First-principles data

At the DFT (r2SCAN) level, orthorhombic Sc5Sb4Se (space group Immm, orthorhombic) shows a unit cell dimension a of 4.094 Å, a unit-cell edge length b of 5.814 Å, a unit-cell parameter c of 20.55 Å, a density ρ of 5.370 g cm⁻³, an average nearest-neighbor distance ⟨dNN⟩ of 2.882 Å and a minimum interatomic distance of 2.839 Å.
According to hybrid DFT (HSE06), a substitutional calcium impurity at the strontium site in rhombohedral SrPt4Ga2Al (space group R-3m, rhombohedral) (1 in 4) has a density of states within about 0.4 eV of the Fermi energy of 0.303 states/eV per atom.
Experiment gives HgS (α (trigonal)) a band gap of 2.0 eV. At the hybrid DFT (HSE06) level, monoclinic HgS (space group C2, monoclinic) shows a computed VBM–CBM gap of 2.06 eV.
At the HSE12 level, a neutral selenium monovacancy (site 6 of 9) in trigonal Pt5Se9Te (space group P3m1, trigonal) (60-atom cell) shows a density of states within about 0.4 eV of the Fermi energy of 0.135 states/eV per atom.
At the DFT-PBEsol level, tetragonal Rb2TlCl5 (space group I4mm, tetragonal) shows a V/N of 33.3 A^3/atom.
At the DFT-PBEsol level, the (11-20) facet of trigonal Fe3Co2Ni (space group P3m1, trigonal) (7.3 Å film) (remark: not the ground state) shows a net magnetic moment μ of 1.97 μB per atom.
At the MACE-MPA-0 (machine-learned potential) level, the (11-20) facet of trigonal Li2Nb2Se3S (space group P3m1, trigonal) (3.4 Å film) shows a surface energy of 0.90 J m⁻².
At the AM05 level, the (110) facet of cubic CuPtSb (space group F-43m, cubic) (10.7 Å film) shows a density of states within about 0.2 eV of the Fermi energy of 0.529 states/eV per atom.
According to DFT (r2SCAN), a neutral S vacancy (site 5 of 8) in MgCd4Zn3S8 (space group Cm) (32-atom cell, from the pure elements) has an E_f of 3.50 eV.
At the DFT-PBEsol level, a neutral calcium-on-lithium antisite defect in tetragonal LiCaAs (space group P4/nmm, tetragonal) (24-atom cell) shows a mean radial displacement of the defect's first coordination shell (positive outward) of 0.096 Å and a largest host-atom relaxation distance of 0.115 Å.
According to hybrid DFT (HSE06), a neutral Si vacancy (site 6 of 6) in Ge5Si9C2 (space group Pmm2) (32-atom cell, from the pure elements) (remark: doubtful: it includes the strain energy of another functional's geometry) has an E_f of 3.38 eV.
According to optB88-vdW, a substitutional iodine impurity at the tellurium site (site 2 of 5) in trigonal Pt4S3Te5 (space group P3m1, trigonal) (1 in 20) has a density of states within about 0.4 eV of the Fermi energy of 0.365 states/eV per atom.
According to DFT (r2SCAN), the (10-10) facet of rhombohedral MgHf2Pt4Zn (space group R-3m, rhombohedral) (5.2 Å film) has a work function φ of 4.13 eV.
At the HISS level, the (001) facet of orthorhombic MgAu6Zn5 (space group Immm, orthorhombic) (19.7 Å film) shows a density of states within about 0.2 eV of the Fermi energy of 0.229 states/eV per atom.
At the PBEsol+DMFT level, tetragonal NdCo2B2 (space group I4/mmm, tetragonal) shows a largest long-lived d-shell local moment in the paramagnetic state of 0.029 Bohr magnetons, a maximum equal-time d-shell moment of 1.411 Bohr magnetons and a quasiparticle mass enhancement factor m*/mb of 1.146.
According to HSEsol, the (100) facet of orthorhombic NaNpCO5 (space group Pmn2_1, orthorhombic) (4.9 Å film) has an ionization potential of 5.55 eV.
At the r2SCAN+SOC level, a substitutional gold impurity at the arsenic site in tetragonal Cu3AsS4 (1 in 4) shows a density of states within about 0.4 eV of the Fermi energy of 0.374 states/eV per atom.
According to MS-B86bl, the (010) surface of Pd2In (space group Pnma) (6.3 Å film) has a density of states within about 0.2 eV of the Fermi energy of 0.469 states/eV per atom.
At the LAK level, a neutral bismuth-on-tellurium antisite defect (next to 2 Bi and 1 Sb) in a sheet of Bi2Sb2S3Te3 (20-atom cell) (remark: doubtful: the moment doesn't fit the electron count, so bands are partly filled on this k-mesh) shows a net μ_spin per cell of 0.778 Bohr magnetons and a largest local magnetic moment (spin contribution) of 0.123 Bohr magnetons.
At the DFT (LDA) level, a (11-20) thin film of In4NP3 (about 10 Å thick) shows an ionization potential of 5.37 eV.
At the AM05 level, a substitutional manganese impurity at the titanium site (site 1 of 2) in orthorhombic Ti3Pt2PdZn2Al (space group Amm2, orthorhombic) (16.7% Mn) shows a density of states within about 0.4 eV of the Fermi energy of 0.733 states/eV per atom, a spin polarization P close to the Fermi level of 3.59 %, a net μ_spin per cell of 2.76 Bohr magnetons and a largest local magnetic moment (spin contribution) of 3.366 Bohr magnetons.
At the HISS+SOC level, the (110) surface of Ca2PdAu (space group Fm-3m) (12.5 Å film) shows a work function φ of 2.87 eV.
According to r2SCAN+D3(BJ)-ATM, the (11-20) facet of trigonal CdZn3Se2Te2 (space group P3m1, trigonal) (4.2 Å film) has an ionization potential of 6.04 eV.
At the TM level, tetragonal RbMgBi (space group P4/nmm, tetragonal) shows a computed widest DOS gap near the Fermi level EF of 0.495 eV and a computed energy gap between occupied and unoccupied states of 0.495 eV.
At the DFT (LDA) level, a neutral zirconium monovacancy (16-fold site) in monoclinic Zr4SiC2 (space group P2_1/m, monoclinic) (28-atom cell, from the pure elements) (remark: doubtful: it includes the strain energy of another functional's geometry) shows an E_f of 4.67 eV.
At the HSE03 level, a substitutional hafnium impurity at the titanium site (site 2 of 2) in tetragonal Ti2MoAl5 (space group P4/mmm, tetragonal) (1 in 8) shows a density of states within about 0.4 eV of the Fermi energy of 0.453 states/eV per atom.
At the DFT (r2SCAN) level, monoclinic Ba9LaAu4Bi2 (space group C2/m, monoclinic) (far pair) (remark: doubtful) shows a pair interaction energy E_int (negative values indicate attraction) of -0.082 eV.
At the r2SCAN+SOC level, the (100) facet of monoclinic Ag8Sn3 (space group C2/m, monoclinic) (13.6 Å film) shows a surface energy of 0.81 J m⁻².
According to r2SCAN0, orthorhombic Ba2CuF6 (space group Cmce, orthorhombic) has a computed energy gap between occupied and unoccupied states of 6.262 eV and a largest local magnetic moment (spin contribution) of 0.850 Bohr magnetons.
At the DFT (r2SCAN) level, a neutral Ti-on-W antisite (site 1 of 3) in TiTa6W5 (space group Immm) (24-atom cell) shows a density of states within about 0.4 eV of the Fermi energy of 0.924 states/eV per atom.
At the DFT-PBEsol level, a neutral Ir-on-Y antisite in YScIrNi (space group F-43m) (32-atom cell, from the pure elements) shows an E_f of 1.83 eV.
At the DFT (LDA) level, the (010) facet of monoclinic In4GaAs4Sb (space group Cm, monoclinic) (8.6 Å film) shows a computed lowest direct band-gap energy E_dir of 0.901 eV.